Relaxed structures from a DFT study of NbC (Fm-3m); in shear on (110) along [1-10]

They can include metastable forms, forms that only their symmetry keeps from distorting, and reference structures, such as a clean host or a free molecule. Many lattices were held, and may come from another functional.

The crystal (NbC), relaxed in r2SCAN with its shear strain held at 1.4% and its other strains free:
{"group": "Fmmm", "cell": {"a": 4.451, "b": 4.482, "c": 4.514}, "sites": [["C", "4b", 0, 0, 0.5], ["Nb", "4a", 0, 0, 0]]}

The crystal (NbC), relaxed in r2SCAN with its shear strain held at 3.5% and its other strains free:
{"group": "C2/m", "cell": {"a": 4.409, "b": 4.482, "c": 3.171, "beta": 133.95}, "sites": [["C", "2b", 0, 0.5, 0], ["Nb", "2a", 0, 0, 0]]}

The crystal (NbC), relaxed in r2SCAN with its shear strain held at 7% and its other strains free:
{"group": "C2/m", "cell": {"a": 4.347, "b": 4.479, "c": 3.174, "beta": 132.78}, "sites": [["C", "2b", 0, 0.5, 0], ["Nb", "2a", 0, 0, 0]]}

The crystal (NbC), relaxed in r2SCAN with its shear strain held at 10.5% and its other strains free:
{"group": "C2/m", "cell": {"a": 4.297, "b": 4.473, "c": 3.18, "beta": 131.51}, "sites": [["C", "2b", 0, 0.5, 0], ["Nb", "2a", 0, 0, 0]]}

The crystal (NbC), relaxed in r2SCAN with its shear strain held at 14% and its other strains free:
{"group": "C2/m", "cell": {"a": 4.258, "b": 4.466, "c": 3.186, "beta": 130.1}, "sites": [["C", "2b", 0, 0.5, 0], ["Nb", "2a", 0, 0, 0]]}

The crystal (NbC), relaxed in r2SCAN with its shear strain held at 17.5% and its other strains free:
{"group": "C2/m", "cell": {"a": 4.23, "b": 4.457, "c": 3.191, "beta": 128.57}, "sites": [["C", "2b", 0, 0.5, 0], ["Nb", "2a", 0, 0, 0]]}

The crystal (NbC), relaxed in r2SCAN with its shear strain held at 24.5% and its other strains free:
{"group": "C2/m", "cell": {"a": 4.206, "b": 4.426, "c": 3.189, "beta": 125.0}, "sites": [["C", "2b", 0, 0.5, 0], ["Nb", "2a", 0, 0, 0]]}

The crystal (NbC), relaxed in r2SCAN with its shear strain held at 28% and its other strains free:
{"group": "C2/m", "cell": {"a": 4.206, "b": 4.41, "c": 3.179, "beta": 123.01}, "sites": [["C", "2b", 0, 0.5, 0], ["Nb", "2a", 0, 0, 0]]}

The crystal (NbC), relaxed in r2SCAN with its shear strain held at 21% and its other strains free:
{"group": "C2/m", "cell": {"a": 4.213, "b": 4.442, "c": 3.192, "beta": 126.85}, "sites": [["C", "2b", 0, 0.5, 0], ["Nb", "2a", 0, 0, 0]]}

The crystal (NbC), relaxed in PBEsol with its shear strain held at 1.4% and its other strains free:
{"group": "Fmmm", "cell": {"a": 4.42, "b": 4.451, "c": 4.483}, "sites": [["C", "4b", 0, 0, 0.5], ["Nb", "4a", 0, 0, 0]]}

The crystal (NbC), relaxed in PBEsol with its shear strain held at 3.5% and its other strains free:
{"group": "C2/m", "cell": {"a": 4.378, "b": 4.45, "c": 3.148, "beta": 133.94}, "sites": [["C", "2b", 0, 0.5, 0], ["Nb", "2a", 0, 0, 0]]}

The crystal (NbC), relaxed in PBEsol with its shear strain held at 7% and its other strains free:
{"group": "C2/m", "cell": {"a": 4.316, "b": 4.448, "c": 3.15, "beta": 132.75}, "sites": [["C", "2b", 0, 0.5, 0], ["Nb", "2a", 0, 0, 0]]}

The crystal (NbC), relaxed in PBEsol with its shear strain held at 10.5% and its other strains free:
{"group": "C2/m", "cell": {"a": 4.266, "b": 4.443, "c": 3.154, "beta": 131.45}, "sites": [["C", "2b", 0, 0.5, 0], ["Nb", "2a", 0, 0, 0]]}

The crystal (NbC), relaxed in PBEsol with its shear strain held at 14% and its other strains free:
{"group": "C2/m", "cell": {"a": 4.227, "b": 4.437, "c": 3.157, "beta": 129.99}, "sites": [["C", "2b", 0, 0.5, 0], ["Nb", "2a", 0, 0, 0]]}

The crystal (NbC), relaxed in PBEsol with its shear strain held at 17.5% and its other strains free:
{"group": "C2/m", "cell": {"a": 4.199, "b": 4.43, "c": 3.158, "beta": 128.38}, "sites": [["C", "2b", 0, 0.5, 0], ["Nb", "2a", 0, 0, 0]]}

The crystal (NbC), relaxed in PBEsol with its shear strain held at 24.5% and its other strains free:
{"group": "C2/m", "cell": {"a": 4.178, "b": 4.4, "c": 3.145, "beta": 124.62}, "sites": [["C", "2b", 0, 0.5, 0], ["Nb", "2a", 0, 0, 0]]}

The crystal (NbC), relaxed in PBEsol with its shear strain held at 21% and its other strains free:
{"group": "C2/m", "cell": {"a": 4.183, "b": 4.415, "c": 3.153, "beta": 126.57}, "sites": [["C", "2b", 0, 0.5, 0], ["Nb", "2a", 0, 0, 0]]}

The crystal (NbC), relaxed in RPBE with its shear strain held at 1.4% and its other strains free:
{"group": "Fmmm", "cell": {"a": 4.474, "b": 4.504, "c": 4.537}, "sites": [["C", "4b", 0, 0, 0.5], ["Nb", "4a", 0, 0, 0]]}

The crystal (NbC), relaxed in RPBE with its shear strain held at 3.5% and its other strains free:
{"group": "C2/m", "cell": {"a": 4.431, "b": 4.504, "c": 3.186, "beta": 133.94}, "sites": [["C", "2b", 0, 0.5, 0], ["Nb", "2a", 0, 0, 0]]}

The crystal (NbC), relaxed in RPBE with its shear strain held at 7% and its other strains free:
{"group": "C2/m", "cell": {"a": 4.369, "b": 4.501, "c": 3.19, "beta": 132.78}, "sites": [["C", "2b", 0, 0.5, 0], ["Nb", "2a", 0, 0, 0]]}

The crystal (NbC), relaxed in RPBE with its shear strain held at 10.5% and its other strains free:
{"group": "C2/m", "cell": {"a": 4.319, "b": 4.496, "c": 3.196, "beta": 131.5}, "sites": [["C", "2b", 0, 0.5, 0], ["Nb", "2a", 0, 0, 0]]}

The crystal (NbC), relaxed in RPBE with its shear strain held at 14% and its other strains free:
{"group": "C2/m", "cell": {"a": 4.28, "b": 4.488, "c": 3.203, "beta": 130.1}, "sites": [["C", "2b", 0, 0.5, 0], ["Nb", "2a", 0, 0, 0]]}

The crystal (NbC), relaxed in RPBE with its shear strain held at 17.5% and its other strains free:
{"group": "C2/m", "cell": {"a": 4.253, "b": 4.478, "c": 3.207, "beta": 128.54}, "sites": [["C", "2b", 0, 0.5, 0], ["Nb", "2a", 0, 0, 0]]}

The crystal (NbC), relaxed in RPBE with its shear strain held at 24.5% and its other strains free:
{"group": "C2/m", "cell": {"a": 4.231, "b": 4.448, "c": 3.209, "beta": 125.02}, "sites": [["C", "2b", 0, 0.5, 0], ["Nb", "2a", 0, 0, 0]]}

The crystal (NbC), relaxed in RPBE with its shear strain held at 21% and its other strains free:
{"group": "C2/m", "cell": {"a": 4.237, "b": 4.463, "c": 3.209, "beta": 126.83}, "sites": [["C", "2b", 0, 0.5, 0], ["Nb", "2a", 0, 0, 0]]}
